Mo₂ReSSe₅ [No. 8], -0.8% biaxial strain in the (001) plane by LDA → calculated band gap 0.00 eV
Hf₂AlSi₂ [No. 71], -1.6% biaxial strain in the (010) plane by SG4 → calculated band gap 0.00 eV